DFT results

compound; space group; case; method; remark; result; experiment
Sn2GeSi2; R3m; -; PBEsol; -; formation energy from the elements 0.12 eV per atom; -
InGaAl2O6; R3; (0001) biaxial strain, ε = +1.6%; PBE; -; CBM effective mass 0.26 m_e; -
W2O5; Cmmm; -0.5% biaxial strain in the (001) plane; optB88-vdW; -; volume per atom 12.8 Å³ per atom; -
BN; P-6m2; -; vdW-DF-C09; -; "c33 68.41 GPa; c44 11.94 GPa"; -
PbSi5Ge6; Cm; -; HSE06; -; calculated minimum vertical band gap 0.531 eV; -
GaB2N2P; Imm2; -; r2SCAN; -; density of states N(E) averaged over approximately EF ± 0.2 eV 0.109 states/eV per atom; -
CuTaCo2; P4/mmm; using the TiTaCo2 cell parameters; PBE; -; calculated energy gap 0.00 eV; -
Al2SiO5; Pnnm; +1.5% uniaxial strain along [001]; HSE06@PBE; -; calculated energy gap 6.70 eV; unstrained Al2SiO5 (andalusite, Pnnm): band gap 9.2 eV (300 K, normal-incidence specular reflectance)
MgAuF3; Pm-3m; using the MgHgF3 cell parameters; LDA (VWN); -; density of states N(E) averaged over approximately EF ± 0.2 eV 0.805 states/eV per atom; -
VSnS2Se2; P-3m1; -; PBE+D3(BJ); -; net spin moment 0.19 μ_B/atom; -
In6MoO12; R-3; -; CHGNet 0.3.0 (machine-learned potential); -; bulk elastic modulus 133 GPa; -
Mg8S7Se; P3m1; +1% strain applied along the [0001] axis; PET-OMat-S (machine-learned potential); -; "elastic strain energy 0.490 meV/atom; uniaxial stress σ (positive in tension) 0.683 GPa"; -
Zr3HfTi4Si8; Pmm2; -; PBE; -; "mass density 5.466 g cm⁻³; mean nearest-neighbor separation 2.661 Å; a-axis length 3.774 Å; unit cell dimension b 7.573 Å; unit cell dimension c 9.231 Å; mean bond length between the Hf site and its 12 nearest neighbours 2.936 Å"; -
BiGaSe2Te; R3m; -; LDA; -; volume per atom 25.9 Å³ per atom; -
RhNi2AgAl4; P4/mmm; -; PW91; doubtful: it includes the strain energy of another functional's geometry; formation energy from the elements -0.52 eV per atom; -
V2SiC; P4/mmm; -; PBE; -; bulk elastic modulus 188 GPa; -
SrAl2ZrO6; I-42m; at p = 2.5 GPa; LDA; -; calculated energy gap 2.80 eV; -
La2InAl2Sb; Imm2; -; PBE; -; volume per atom 27.3 Å³ per atom; -
Ga2Al4As3Sb3; Cm; (100) biaxial strain, ε = +0.75%; PET-OMAD-S (machine-learned potential); -; volume per atom 25.9 Å³ per atom; -
HfTiGe2Si2; F222; -3% [100] uniaxial strain, lateral dimensions fixed; PBEsol; -; "density of states N(E) averaged over approximately EF ± 0.2 eV 0.346 states/eV per atom; uniaxial stress σ (positive in tension) -9.286 GPa"; -
Sc3LaB; Pm-3m; -; rSCAN; -; formation energy from the elements -0.05 eV per atom; -
Hf2Zn; I4/mmm; -; LDA; -; volume per atom 18.4 Å³ per atom; -
Zr2TiPtSi4; Pm; (100) biaxial strain, ε = +1%; r2SCAN; -; "density of states N(E) averaged over approximately EF ± 0.2 eV 0.442 states/eV per atom; elastic strain energy 1.779 meV/atom; mean in-plane stress σ∥ (positive = tensile) 1.480 GPa"; -
MoTe2; P21/m; (001) biaxial strain, ε = +4.5%; PBE+D3(BJ); -; "maximum first-shell bond length around molybdenum 3.038 Å; lattice strain perpendicular to the (001) planes -3.568 %"; -